* pyrochlore silver antimonate, Ag and Sb on each other's sites, charge: 0: r²SCAN (remark: Another defect let the crystal relax to a form that is 4 meV per atom lower, so the crystal is unstable at 0 K) defect formation energy E_form of a closely spaced antisite pair 4.95 eV
* Ta5Ge3 in I4/mcm, Ge and Ta on each other's sites, charge: 0: r²SCAN defect formation energy E_form of a closely spaced antisite pair 3.35 eV
* L10 iron palladium, Fe and Pd on each other's sites, charge: 0: r²SCAN defect formation energy E_form of a closely spaced antisite pair 0.44 eV
* Mg14CdZnO16 in P4/mmm, Cd and Mg on each other's sites, charge: 0: r²SCAN defect formation energy E_form of a closely spaced antisite pair -0.49 eV
* Nb7TaLi8O24 in R3, Nb and Ta on each other's sites, charge: 0: r²SCAN defect formation energy E_form of a closely spaced antisite pair 0.00 eV
* La4Ti3O12 in R-3, La and Ti on each other's sites, charge: 0: r²SCAN defect formation energy E_form of a closely spaced antisite pair 2.92 eV
* ZnMgO2 in Pmc21, Mg and Zn on each other's sites, charge: 0: r²SCAN defect formation energy E_form of a closely spaced antisite pair 0.02 eV
* Cd3HgTe4 in P-4m2, Cd and Hg on each other's sites, charge: 0: r²SCAN+rVV10 defect formation energy E_form of a closely spaced antisite pair 0.00 eV
* olivine-type calcium thiosilicate, Ca and Si on each other's sites, charge: 0: r²SCAN defect formation energy E_form of a closely spaced antisite pair 3.41 eV
* cubic copper diselenide, Cu and Se on each other's sites, charge: 0: r²SCAN defect formation energy E_form of a closely spaced antisite pair 1.78 eV
* perovskite CuSeO3 in Pnma, O and Se on each other's sites, charge: 0: r²SCAN defect formation energy E_form of a closely spaced antisite pair 5.92 eV
* Sr6YCr(BO3)6 in R-3, Sr and Y on each other's sites, charge: 0: r²SCAN+U defect formation energy E_form of a closely spaced antisite pair 0.86 eV